First-principles data

- intermetallic MoRh in P4/mmm: HSE06 volume 14.2 Å³ per atom
- SnCu4GeS6 in Cm: r2SCAN formation energy -0.43 eV per atom
- HfZrSe2Te2 in P-6m2: rVV10 lowest optical phonon at the zone centre (negative if imaginary) 16.94 cm⁻¹
- BTe in Fmm2: HSE06+D3 computed smallest direct gap 3.231 eV
- lanthanum palladium manganese germanide (LaPdMnGe2) in I-4m2, (110) biaxial strain, ε∥ = +2%, ε⊥ = 0: HSE06 magnetic moment 0.90 μB per atom
- WNi4 in I4/m, +2% uniaxial strain along [100]: HSE06 density of states within about 0.2 eV of the Fermi level 0.506 states/eV per atom, energy relative to the unstrained cell 2.720 meV/atom, uniaxial stress, positive in tension 3.923 GPa
- NiAs-type scandium monotelluride in P6_3/mmc: PBEsol density of states within about 0.2 eV of the Fermi level 0.800 states/eV per atom, mean Fermi velocity 3.101 10⁵ m/s, shear modulus (Hill average) 35.72 GPa, Young's modulus (Hill average) 91.62 GPa, elastic constant C11 97.55 GPa, elastic constant C12 39.06 GPa
- ordered ZnS0.25Se0.75 in P-43m: HSE06 computed smallest direct gap 2.597 eV
- intermetallic Zr2PtPdAl2 in P-6m2: PET-OMAD-S (machine-learned potential) shear modulus (Hill average) 47.61 GPa, Young's modulus (Hill average) 127.8 GPa, elastic constant C11 241.3 GPa, elastic constant C12 114.6 GPa, elastic constant C13 102.5 GPa, elastic constant C33 145.0 GPa
- RbN3 (rubidium azide) in R-3m, in the KN3 lattice: G0W0+BSE binding energy of the lowest direct exciton 3.672 eV, energy of the lowest bright exciton 6.317 eV, refractive index at 589 nm with excitons 1.576
- ordered K1.5Na0.5S in P-4m2: PBEsol formation energy -1.04 eV per atom
- yttrium aluminum indium nitride (Y3Al2InN6) in C2/m: r2SCAN electron effective mass 0.47 electron masses
- intermetallic Mn2PtNi9 in P-3m1: MACE-MPA-0 (machine-learned potential) lowest optical phonon at the zone centre (negative if imaginary) 95.69 cm⁻¹
- intermetallic TaCu2 in P6_3/mmc: HSE06 (remark: without LO-TO splitting) highest zone-center phonon 236 cm⁻¹
- Y2SeSTe in Imm2: HSE06 volume 31.2 Å³ per atom
- rubidium mercury phosphide (Rb4HgP2) in R-3m: PBEsol volume 38.9 Å³ per atom